First-principles data

Sr2PdZnGa2 in Ibam, #72 / r2SCAN / second-order elastic constant C11: 67.4 GPa / second-order elastic constant C12: 31.4 GPa / second-order elastic constant C13: 25.8 GPa / second-order elastic constant C22: 53.5 GPa / second-order elastic constant C23: 29.9 GPa / second-order elastic constant C33: 72.8 GPa
ScCuSi3 in P2/m, #10 / r2SCAN / second-order elastic constant C44: 79.6 GPa / second-order elastic constant C55: 72.5 GPa / second-order elastic constant C66: 64.1 GPa / second-order elastic constant C15: -18.2 GPa / second-order elastic constant C25: 15.2 GPa / second-order elastic constant C35: -21.2 GPa
BaInNbO5 in C2/c, #15 / r2SCAN (remark: elastically unstable) / second-order elastic constant C46: 27.4 GPa
Ca10Bi4O3 in I4/mmm, #139 / r2SCAN+rVV10 / second-order elastic constant C11: 93.3 GPa / second-order elastic constant C12: 36.4 GPa / second-order elastic constant C13: 39.2 GPa / second-order elastic constant C33: 49.6 GPa / second-order elastic constant C44: 33.5 GPa / second-order elastic constant C66: 44.1 GPa
Ba2Pt6SnSi in C2/m / r2SCAN / second-order elastic constant C46: -9.8 GPa
SrCuZnSi2 in I-4m2 / r2SCAN / second-order elastic constant C11: 159 GPa / second-order elastic constant C12: 34.4 GPa / second-order elastic constant C13: 48.2 GPa / second-order elastic constant C33: 163 GPa / second-order elastic constant C44: 74.6 GPa / second-order elastic constant C66: 48.9 GPa
La6TeSe2S3 in C2/m, #12 / r2SCAN+rVV10 / second-order elastic constant C44: 79.0 GPa / second-order elastic constant C55: 33.0 GPa / second-order elastic constant C66: 23.8 GPa / second-order elastic constant C15: 24.5 GPa / second-order elastic constant C25: -12.0 GPa / second-order elastic constant C35: -12.4 GPa
Cu2AlS3 in Imm2, #44 / r2SCAN / second-order elastic constant C11: 138 GPa / second-order elastic constant C12: 46.9 GPa / second-order elastic constant C13: 76.2 GPa / second-order elastic constant C22: 136 GPa / second-order elastic constant C23: 71.8 GPa / second-order elastic constant C33: 112 GPa
Hf4Rh5Ir in C2/m, #12 / r2SCAN / second-order elastic constant C44: 85.3 GPa / second-order elastic constant C55: 77.8 GPa / second-order elastic constant C66: 91.6 GPa / second-order elastic constant C15: 15.3 GPa / second-order elastic constant C25: 12.5 GPa / second-order elastic constant C35: -17.1 GPa
K2H7P3O9 in P-1, #2 / r2SCAN / second-order elastic constant C11: 43.1 GPa / second-order elastic constant C12: 13.7 GPa / second-order elastic constant C13: 14.4 GPa / second-order elastic constant C22: 25.7 GPa / second-order elastic constant C23: 15.3 GPa / second-order elastic constant C33: 34.2 GPa
Nb5S2 in I4/mmm, #139 / r2SCAN+rVV10 / second-order elastic constant C11: 281 GPa / second-order elastic constant C12: 130 GPa / second-order elastic constant C13: 56.5 GPa / second-order elastic constant C33: 105 GPa / second-order elastic constant C44: 7.7 GPa / second-order elastic constant C66: 107 GPa
La4Sb2PN2 in C2/m, #12 / r2SCAN+rVV10 / second-order elastic constant C44: 33.5 GPa / second-order elastic constant C55: 13.1 GPa / second-order elastic constant C66: 36.6 GPa / second-order elastic constant C15: 8.7 GPa / second-order elastic constant C25: 0.1 GPa / second-order elastic constant C35: 3.0 GPa
Y6CrO12 in R-3, #148 / r2SCAN / second-order elastic constant C11: 236 GPa / second-order elastic constant C12: 134 GPa / second-order elastic constant C13: 99.2 GPa / second-order elastic constant C33: 256 GPa / second-order elastic constant C44: 73.0 GPa / second-order elastic constant C14: -8.8 GPa
La2IrPdAs2O2 in P-4m2, #115 / r2SCAN / second-order elastic constant C11: 177 GPa / second-order elastic constant C12: 59.3 GPa / second-order elastic constant C13: 70.3 GPa / second-order elastic constant C33: 111 GPa / second-order elastic constant C44: 38.2 GPa / second-order elastic constant C66: 21.6 GPa
BaB2Se4 in Cccm, #66 / r2SCAN+rVV10 / second-order elastic constant C44: 17.5 GPa / second-order elastic constant C55: 10.5 GPa / second-order elastic constant C66: 22.0 GPa
Ca3NiIn3Ge2 in P-62m / r2SCAN / second-order elastic constant C11: 113 GPa / second-order elastic constant C12: 29.4 GPa / second-order elastic constant C13: 41.1 GPa / second-order elastic constant C33: 99.5 GPa / second-order elastic constant C44: 53.9 GPa
CsSbCl6 in C2/c, #15 / r2SCAN+rVV10 / second-order elastic constant C44: 7.2 GPa / second-order elastic constant C55: 8.5 GPa / second-order elastic constant C66: 7.1 GPa / second-order elastic constant C15: -2.6 GPa / second-order elastic constant C25: 2.9 GPa / second-order elastic constant C35: 1.6 GPa
Ti4CuN2 in Cmcm, #63 / r2SCAN / second-order elastic constant C44: 97.0 GPa / second-order elastic constant C55: 140 GPa / second-order elastic constant C66: 149 GPa
Zn3In2Se6 in R3, #146 / r2SCAN+rVV10 / second-order elastic constant C11: 80.2 GPa / second-order elastic constant C12: 35.8 GPa / second-order elastic constant C13: 22.6 GPa / second-order elastic constant C33: 94.3 GPa / second-order elastic constant C44: 18.1 GPa / second-order elastic constant C14: 0.0 GPa
SrRhAg in Imma / r2SCAN / second-order elastic constant C11: 112 GPa / second-order elastic constant C12: 57.4 GPa / second-order elastic constant C13: 73.6 GPa / second-order elastic constant C22: 139 GPa / second-order elastic constant C23: 66.6 GPa / second-order elastic constant C33: 113 GPa
Ba2CrN3 in P-1, #2 / r2SCAN / second-order elastic constant C45: -0.3 GPa / second-order elastic constant C46: 1.7 GPa / second-order elastic constant C56: -3.3 GPa
V2Rh9Al in P4/mmm, #123 / r2SCAN / second-order elastic constant C11: 400 GPa / second-order elastic constant C12: 193 GPa / second-order elastic constant C13: 196 GPa / second-order elastic constant C33: 384 GPa / second-order elastic constant C44: 175 GPa / second-order elastic constant C66: 192 GPa
CaCo5P3 in Cmcm / r2SCAN / second-order elastic constant C11: 306 GPa / second-order elastic constant C12: 94.5 GPa / second-order elastic constant C13: 126 GPa / second-order elastic constant C22: 347 GPa / second-order elastic constant C23: 83.1 GPa / second-order elastic constant C33: 309 GPa
HfFe4P12 in Im-3, #204 / r2SCAN / second-order elastic constant C11: 367 GPa / second-order elastic constant C12: 74.2 GPa / second-order elastic constant C44: 126 GPa